| Compound | Symmetry | Case | Theory | Electron affinity [eV] |
|---|---|---|---|---|
| monoclinic BaGa2As2 | P21/c, monoclinic | (121) slab, Ga-terminated, with Ga and BaGaAs beneath, from the bulk band edges | hybrid DFT (HSE06) | 2.37 |